{"compound": "Cu(hfac)2 adsorbed on Al-terminated θ-CuAl2(001) precovered with 3.8 C2H5 per nm²", "system": "1.83 nm² cell, hfac: hexafluoroacetylacetonate", "method": "RPBE//rev-vdW-DF2", "remark": "the same calculation in rev-vdW-DF2 missed its lab check on clean surfaces; the surface itself rearranges", "adsorption energy (negative if bound) [eV]": 0.81}
{"compound": "interstitial H in amorphous In-Ga-Zn-O with an In:Ga:Zn atomic ratio of 1:4:1", "system": "+1 charge state, OH with O bonded to Ga×2 (1.90/2.05 Å), d(H···O) = 1.99 Å to the next O", "method": "r²SCAN", "remark": "a learned potential made the glass; this method's wavenumbers just missed their lab check", "harmonic O-H stretch wavenumber [cm-1]": 3394, "O-H bond length [Å]": 0.984, "Bader charge of H [e]": 0.62}
{"compound": "monoclinic HfO2(001) slab contacted on both sides by TiN(111)", "system": "model's 4 Hf atoms bonded to five O in the monoclinic HfO2(001) in a stack", "method": "PBEsol on r2SCAN geometries", "remark": "atoms' shifts narrowly missed their lab check; one small model of the interface; the shift's zero is unsure by a few tenths of an eV; the frozen core made Hf's shifts 21% too large in test molecules", "mean initial-state Hf 4f binding-energy shift (relative to the mean line 3 to 5.5 Å from the metal in the monoclinic HfO2(001)) [eV]": -0.70, "lowest initial-state Hf 4f binding-energy shift (relative to the mean line 3 to 5.5 Å from the metal in the monoclinic HfO2(001)) [eV]": -0.77, "highest initial-state Hf 4f binding-energy shift (relative to the mean line 3 to 5.5 Å from the metal in the monoclinic HfO2(001)) [eV]": -0.66}
{"compound": "β-Si3N4(0001) with 6.0 NH2 and 6.0 NH per nm²", "system": "reaction N-Si(SiCl3)Cl2* + H → N-Si(SiCl3)Cl* + HCl (ligand's removal by a hydrogen atom; following N-H* + Si2Cl6 → N-Si(SiCl3)Cl2* + HCl; the grafted Si is bonded to one NH of the surface; SiCl3 = trichlorosilyl), 1.50 nm² cell", "method": "RPBE//r2SCAN+rVV10", "remark": "not checked against measurements", "adsorption energy before reaction (negative if bound) [eV]": 0.11, "reaction energy (from the separated reactants to the separated products) [eV]": -0.38, "reaction energy (from the separated reactants to the adsorbed products, before desorption) [eV]": -0.33, "desorption energy of the gaseous product [eV]": -0.06}
{"compound": "fluorinated α-Al2O3(0001), with 10.2 F per nm²", "system": "reaction Al(NMe2)* + F* + HNMe2(g) → Al(NMe2)2* + HF(g) at a top Al atom (originally bonded to 3 F and 3 O), in a rebuilt form of the surface, 1.37 nm² cell", "method": "HSE06-D3(BJ)//r2SCAN+rVV10", "remark": "not checked against measurements; the starting site has a lower form; the surface has many rebuilt forms, and lower ones may exist", "reaction energy of the ligand's uptake [eV]": 0.40}
{"compound": "dissociation of adsorbed CH3NH2 into adsorbed CH2NH2 and H on the Al/Sc-terminated Al3Sc(111) surface", "method": "r2SCAN+rVV10//rev-vdW-DF2", "remark": "the same calculation in rev-vdW-DF2 missed its lab check", "activation barrier from the adsorbed reactant [eV]": 1.49, "energy of the transition state relative to the gas-phase reactant [eV]": 0.26}
{"compound": "ZrN", "space_group": "Fm-3m", "system": "free-standing 0.92 nm thick (100) film, 4 atomic layers, 300 K, current along [011]", "method": "PBEsol + non-self-consistent spin-orbit coupling on rescaled r2SCAN geometries", "remark": "not checked against measurements", "ballistic conductance per width (Fermi level shifted by -0.2 eV) [G₀/nm]": 11.1, "ballistic conductance per width (Fermi level shifted by -0.1 eV) [G₀/nm]": 12.2, "ballistic conductance per width (Fermi level shifted by +0.1 eV) [G₀/nm]": 13.3, "ballistic conductance per width (Fermi level shifted by +0.2 eV) [G₀/nm]": 14.0}
{"compound": "amorphous InGaZnO4 of low density (5.24 g/cm³)", "system": "O atom (neighbours Zn at 1.95 Å (which has 4 O), In at 2.05 Å (5 O), In at 2.07 Å (5 O)), defect-free, quenched sample 1, 1 eV broadening, energy scale calibrated to ZnO's measured peak", "method": "r2SCAN with a full core hole", "remark": "such values missed their lab check; a learned potential made the glass", "onset of the O K-edge absorption (where the cross-section reaches 0.25 Mb) [eV]": 531.39, "centroid of the O K-edge absorption (over 528 to 548 eV) [eV]": 538.18, "peak energy of the O K-edge absorption (1st of 3 peaks) [eV]": 532.8, "peak energy of the O K-edge absorption (2nd of 3 peaks) [eV]": 536.0, "peak energy of the O K-edge absorption (3rd of 3 peaks) [eV]": 539.0}
{"compound": "cyclo[CH(O)CH2CH2CHCHCH2CH2CH]* + * → cyclo[CCH2CH2CH(O)CHCH2CH2CH]* + H* over Ru(0001)", "method": "optB88-vdW//rev-vdW-DF2", "remark": "not checked against measurements", "reaction energy (each species adsorbed separately) [eV]": -0.40}
{"compound": "single Ni atom on free-standing monolayer 1H-WS2 with a V_WS6 vacancy complex (one W and its six S neighbours missing)", "system": "relaxed adsorption geometry", "method": "r2SCAN+rVV10", "remark": "this method missed its lab check", "distance from the sheet's mid-plane [Å]": 0.00}
{"compound": "gaseous ZrBr⁺", "system": "triplet, cation of: zirconium monobromide", "method": "PBE0-D3(BJ)//ωB97X-D3(BJ)", "remark": "the singlet is spin-contaminated, so the true gap is probably about twice this", "electronic energy of the singlet relative to the triplet [eV]": 0.22}
{"compound": "iPrOH adsorbed on bare Ti(0001)", "system": "molecular adsorption, coverage 0.84 nm⁻²", "method": "rev-vdW-DF2", "remark": "the program warned about an electronic state; at best metastable, as a reacted form is lower in r2SCAN+rVV10", "shortest bond from adsorbate O to surface Ti [Å]": 2.29}